Calculated properties

an antipolar o-HfO2 (201) film (Pbca, freestanding, 8 cation layers thick) (Miller indices referred to a 10.0 × 5.2 × 5.0 Å cell, 3 H2O adsorbed per 74 Å² surface cell on each side) was studied in r2SCAN+rVV10 (remark: not checked against measurements; sensitive to the arrangement of H; the k-mesh can miss a band edge), where its ionisation energy on the higher-vacuum-level side equals 7.14 eV, its ionisation energy on the lower-vacuum-level side equals 6.77 eV, its electron affinity (EA) at the higher-vacuum-level face equals 2.40 eV, its electron affinity χ at the face with the lower vacuum level equals 2.03 eV and its calculated electronic band gap (counting any surface states) equals 4.74 eV.

Within DD-PBE0 on HSE06 geometries, the complex formed by a Si-on-Hf substitution and a W-on-Hf substitution in ordered Hf0.5Zr0.5O2 (#7) (polar orthorhombic phase, Hf and Zr in alternate (001) planes, charge 0, spin 1, about C1 symmetry, nucleus: Zr with 7 O at 2.06 to 2.26 Å, 3.35 Å from the atom with the most spin) (remark: hardly checked against measurements for such a metal; the isotropic part lacks core polarization) is found to have a ⁹¹Zr anisotropic hyperfine coupling constant b (A∥ = a + 2b) of 0.36 MHz.